Simulation summary

compound  case  functional  remark  result
O vacancy with added S near the amorphous SiO2/amorphous InGaZnO4 interface (model 2)  in the amorphous InGaZnO4, 0.5 Å away from interface 1  HSE06  one site in one model; includes a wider rearrangement of the stack; a lower structure may be missing; an unsure charge correction; not checked against measurements  binding energy (positive if bound) relative to a free S atom (Fermi level at the VBM of amorphous InGaZnO4) 3.22 eV
regular Si-Si bond plus added sulfur in the near-interface region of SiO2-covered Si(001) (model 2)  d_int = 1.9 Å (in Si, from interface #1)  HISS  one site in one model; not checked against measurements  binding energy (positive if bound) relative to a free S atom (charge +2 before and after) 4.20 eV; binding energy (positive if bound) relative to a free S atom (charge +1 before and after) 4.09 eV
S-decorated O vacancy near the interface of amorphous Al2O3 on amorphous InGaZnO4  in the amorphous InGaZnO4, 1.5 Å away from interface 1  HSE06  one site in one model; the carrier is trapped on other atoms nearby; not checked against measurements  binding energy (positive if bound) relative to a free S atom (charge +1 before and after) 3.04 eV; binding energy (positive if bound) relative to a free S atom (charge 0 before and after) 4.43 eV
S-decorated O vacancy near the interface of amorphous HfO2 on amorphous InGa3Zn2O8  in the amorphous InGa3Zn2O8, 0.7 Å away from interface 1  HISS  one site in one model; a nearby site is lower; a lower state of another sort isn't counted; a lower structure may be missing; includes a wider rearrangement of the stack; not checked against measurements  binding energy (positive if bound) relative to a free S atom (charge +2 before and after) 2.62 eV; binding energy (positive if bound) relative to a free S atom (Fermi level at the VBM of amorphous InGa3Zn2O8) 8.58 eV; binding energy (positive if bound) relative to a free S atom (Fermi level at mid-gap of amorphous InGa3Zn2O8) 4.77 eV